Simulation summary

- orthorhombic Cs2Ca2H2Cl3F (Fmmm, #69): MS0 (remark: doubtful: the cell and its end members may not have kept one structure) alloy formation enthalpy from the P4/mmm parent compounds CsCaHF2 and CsCaHCl2 27.84 meV atom⁻¹